Simulation summary

Sr2P2Se6 in P21/c, #14 was studied in DFT-HSE06, where its formation enthalpy equals -1.09 eV atom⁻¹.
Within DFT-r2SCAN, V25O32 in C2, #5 is found to have a formation enthalpy of -2.51 eV atom⁻¹.
Within DFT-HSE06, La4Si2O7Se3 in I41/amd is found to have a formation enthalpy of -3.04 eV atom⁻¹.
Within r²SCAN+U, Sr5Cr5O14 in R-3m is found to have a formation enthalpy of -2.68 eV atom⁻¹.